MVS run on PbSrCu2Lu2Se6 (Amm2, orthorhombic) finished: harmonic mean of the directional hole effective masses = 0.844 m₀
TASK run on CaZrGe2O7 (C2) (remark: doubtful) finished: harmonic mean of the directional hole effective masses = 2.352 m₀
GAM run on Au3KCs2C6 (C2/m, monoclinic) finished: harmonic mean of the directional hole effective masses = 0.812 m₀, energy relative to the composition-weighted average of CsAuC2 and KAuC2 in their P4/mmm forms = 9.843 meV per atom
GAM run on Hf2S3Se (Pm, monoclinic), free-standing 2D crystal, layer count 4 finished: harmonic mean of the directional hole effective masses = 0.247 m₀
GGA-PBEsol run on Sn2RbKS3 (R-3m, rhombohedral) (remark: doubtful) finished: harmonic mean of the directional hole effective masses = 0.279 m₀
r²SCAN+rVV10 run on GaIn7Se5S3 (Pm, monoclinic) finished: harmonic mean of the directional hole effective masses = 0.276 m₀
GGA-PBEsol run on VH4O2ICl (Cm) (remark: not the ground state; doubtful) finished: harmonic mean of the directional hole effective masses = 3.525 m₀
HSE06+D3(BJ) run on ScHI2 (R3m, rhombohedral) finished: harmonic mean of the directional hole effective masses = 1.130 m₀, Hill-averaged shear modulus G_H = 22.77 GPa, Hill-averaged Young's modulus = 56.33 GPa, Poisson's ratio (Voigt–Reuss–Hill average) = 0.237
r²SCAN+D3(BJ) run on SnGeS2Se2 (P222) finished: harmonic mean of the directional hole effective masses = 3.323 m₀, energy relative to the composition-weighted average of SnSSe and GeSSe in their Pccm forms = 2.712 meV per atom
SOGGA11 run on InHgTlCl6 (P312, trigonal) (remark: doubtful: it relaxed to a cell whose proportions differ from the given one's by over 8%) finished: harmonic mean of the directional hole effective masses = 3.494 m₀
GGA-PBEsol run on WZn2MgN4 (I-42m, tetragonal) (remark: doubtful) finished: harmonic mean of the directional hole effective masses = 0.881 m₀
r²SCAN+D3(BJ) run on In2AlCu3Se6 (C2, monoclinic) finished: harmonic mean of the directional hole effective masses = 0.411 m₀, Hill-averaged shear modulus G_H = 17.01 GPa, Hill-averaged Young's modulus = 42.95 GPa, largest normal-mode wavenumber at the simulation cell's Brillouin-zone center = 365.6 cm-1, energy relative to the composition-weighted average of CuAlSe2 and CuInSe2 in their P-4m2 forms = -7.897 meV per atom, Poisson's ratio (Voigt–Reuss–Hill average) = 0.262
r²SCAN run on HgZnAu4Ge2S8 (Pm, monoclinic) (remark: doubtful) finished: harmonic mean of the directional hole effective masses = 0.699 m₀
r²SCAN+D3(BJ) run on In2Ca2S5 (P-3m1, trigonal), free-standing 2D crystal, layer count 2 finished: harmonic mean of the directional hole effective masses = 0.536 m₀
r²SCAN run on HgMgO2 (C2/c, monoclinic) (remark: doubtful) finished: harmonic mean of the directional hole effective masses = 1.099 m₀
GGA-PBEsol run on Ca2AgAu3Ge2S4Se4 (P2) (remark: doubtful: it relaxed to a cell whose proportions differ from the given one's by over 8%) finished: harmonic mean of the directional hole effective masses = 0.514 m₀, energy relative to the composition-weighted average of CaAu2GeS2Se2 and CaAg2GeS2Se2 in their C2 forms = 4.682 meV per atom
TASK run on Pt8Sr2Sb5P7 (P1, triclinic) (remark: doubtful) finished: harmonic mean of the directional hole effective masses = 0.332 m₀
HSE run on Zr4Pt4SnGeSi2 (Pm) finished: harmonic mean of the directional hole effective masses = 0.411 m₀
r²SCAN+D3(BJ) run on Sc2AsPS8 (P1, triclinic) finished: harmonic mean of the directional hole effective masses = 1.390 m₀, energy relative to the composition-weighted average of ScPS4 and ScAsS4 in their P-1 forms = 2.459 meV per atom
HSE run on Sn3SiSeO7 (C2) finished: harmonic mean of the directional hole effective masses = 1.486 m₀
TASK run on H2P2ZrO6 (P-3, trigonal), free-standing 2D crystal, 1-layer slab finished: harmonic mean of the directional hole effective masses = 5.490 m₀
GGA-PBEsol run on Zn4Si3GeO12 (R3, rhombohedral) finished: harmonic mean of the directional hole effective masses = 2.092 m₀, Hill-averaged shear modulus G_H = 133.8 GPa, Hill-averaged Young's modulus = 338.1 GPa, largest normal-mode wavenumber at the simulation cell's Brillouin-zone center = 799.6 cm-1, energy relative to the composition-weighted average of ZnGeO3 and ZnSiO3 in their R3c forms = 6.368 meV per atom, Poisson's ratio (Voigt–Reuss–Hill average) = 0.264
r²SCAN+D3(BJ) run on YMoN3 (Pmc21) finished: harmonic mean of the directional hole effective masses = 1.100 m₀
r²SCAN run on Cu4Bi4Hf2O8SeS3 (Amm2) (remark: doubtful) finished: harmonic mean of the directional hole effective masses = 0.820 m₀